First-principles data

A neutral C vacancy (Vac(C)) (next to 3 V and 3 Zr) in rhombohedral ZrV3C4 (R-3m) (32-site supercell, all Δμ = 0 relative to the elemental phases) was studied in HSE06 (remark: doubtful: it includes the strain energy of another functional's geometry), where its formation enthalpy equals 0.3 eV.
A neutral P vacancy (site 1 of 6) in In2GaAl3P6 (P3m1) (36-atom cell, from the pure elements) was studied in PBEsol (remark: doubtful), where its formation enthalpy equals 2.3 eV.
A neutral S vacancy (V(S)) (site 1 of 5) in orthorhombic Cd8S7Se (Pmm2) (32-site supercell, all Δμ = 0 relative to the elemental phases) was studied in vdW-DF-cx (remark: doubtful: it includes the strain energy of another functional's geometry), where its formation enthalpy equals 3.0 eV.
Within MACE-MPA-0 (machine-learned potential), a neutral Pd vacancy (V(Pd)) (site 4 of 6) in tetragonal Pd9GaSn2 (I4mm) (24-site supercell, all Δμ = 0 relative to the elemental phases) is found to have a formation enthalpy of 1.0 eV.
A neutral Ag vacancy (next to 6 Ag and 6 Al) in Ag4Al3 (Immm) (35-atom cell, Ag-rich) was studied in PET-OMat-S (machine-learned potential), where its formation enthalpy equals 0.7 eV.
A neutral Ti vacancy (V(Ti)) in rhombohedral TiNbC (R-3m) (24-site supercell, all Δμ = 0 relative to the elemental phases) was studied in PBEsol, where its formation enthalpy equals 4.5 eV.
A neutral O vacancy (V(O)) (next to 3 Zn) in monoclinic KNaZn3O4 (Cm) (27-site supercell, all Δμ = 0 relative to the elemental phases) was studied in PBEsol, where its formation enthalpy equals 3.7 eV.
Within r²SCAN+D3(BJ)-ATM+SOC, neutral interstitial N (N(i)) in monoclinic Al6NAsSb4 (C2) (36-site supercell, all Δμ = 0 relative to the elemental phases) (remark: doubtful: it includes the strain energy of another functional's geometry) is found to have a formation enthalpy of -0.7 eV.
Within PBEsol, a neutral Mg vacancy (V(Mg)) (next to 3 Au, 1 Mg and 12 Zn) in monoclinic Mg3AuZn8 (Cm) (36-site supercell, all Δμ = 0 relative to the elemental phases) is found to have a formation enthalpy of 1.3 eV.
Within r²SCAN+D4, a neutral B vacancy (site 2 of 2) in Ca4LuB3O10 (Cm) (36-atom cell, from the pure elements) is found to have a formation enthalpy of 9.4 eV.
Within PET-OMAD-S (machine-learned potential), a neutral Rh-on-Sb antisite in RhGaSb (F-43m) (24-atom cell, from the pure elements) is found to have a formation enthalpy of 1.1 eV.
Within r²SCAN+SOC, a neutral Mg-on-La antisite (site 3 of 3) in SrMg6La5 (C2/m) (24-atom cell, from the pure elements) (remark: doubtful: it includes the strain energy of another functional's geometry) is found to have a formation enthalpy of 0.7 eV.
Neutral Se on the S site (Se(S)) in tetragonal Li4SSe (P4/mmm) (48-site supercell, all Δμ = 0 relative to the elemental phases) was studied in PBEsol, where its formation enthalpy equals 0.3 eV.
Within LDA, a neutral H interstitial in Ti4Co7Ge6 (Im-3m) (34-atom cell, from the pure elements) (remark: doubtful: it includes the strain energy of another functional's geometry) is found to have a formation enthalpy of -0.2 eV.
A neutral N vacancy (site 1 of 3) in VW5N6 (P-6m2) (48-atom cell, from the pure elements) was studied in r²SCAN+SOC (remark: doubtful: it includes the strain energy of another functional's geometry), where its formation enthalpy equals -0.3 eV.
A neutral W vacancy (V(W)) (next to 6 Te) in trigonal W2MoSe2Te4 (P3m1) (36-site supercell, all Δμ = 0 relative to the elemental phases) was studied in rev-vdW-DF2, where its formation enthalpy equals 2.1 eV.
A neutral Te vacancy (V(Te)) (site 1 of 4) in trigonal YSb4Te7 (P-3m1) (36-site supercell, all Δμ = 0 relative to the elemental phases) was studied in r²SCAN+D3(BJ), where its formation enthalpy equals 0.8 eV.
Neutral Fe on the Zr site (Fe(Zr)) in cubic ZrFe (Pm-3m) (Zr-rich limit, 32-atom supercell) was studied in r2SCAN (remark: doubtful: the cells may be in different spin or electronic states, so their differences needn't come from the stated change), where its formation enthalpy equals -0.2 eV.
Within HSE06, a neutral Te vacancy (V(Te)) in rhombohedral Y8CTe3S3 (R-3m) (30-site supercell, all Δμ = 0 relative to the elemental phases) (remark: doubtful: it includes the strain energy of another functional's geometry) is found to have a formation enthalpy of 3.7 eV.
The neutral C interstitial (C(i)) in tetragonal Ba2MgCu3As4 (P-4m2) (30-site supercell, all Δμ = 0 relative to the elemental phases) was studied in r2SCAN, where its formation enthalpy equals 3.6 eV.
A neutral Nb vacancy (V(Nb)) in tetragonal NbCrPt6 (P4/mmm) (32-site supercell, all Δμ = 0 relative to the elemental phases) was studied in HSE06 (remark: doubtful: it includes the strain energy of another functional's geometry), where its formation enthalpy equals 4.2 eV.
Within r²SCAN+D4, neutral Sb on the As site (Sb(As)) (site 3 of 4) in rhombohedral In7P2As4Sb (R3m) (42-site supercell, all Δμ = 0 relative to the elemental phases) (remark: doubtful: it includes the strain energy of another functional's geometry) is found to have a formation enthalpy of 0.4 eV.
Neutral As on the Ti site (As(Ti)) in orthorhombic ZrTiAs2Te2 (Imm2) (30-site supercell, all Δμ = 0 relative to the elemental phases) was studied in LDA (remark: doubtful: it includes the strain energy of another functional's geometry), where its formation enthalpy equals 3.6 eV.
Neutral interstitial Pt (Pt(i)) in monoclinic Rb2PtAs2 (C2/c) (30-site supercell, all Δμ = 0 relative to the elemental phases) was studied in HSE06, where its formation enthalpy equals 0.7 eV.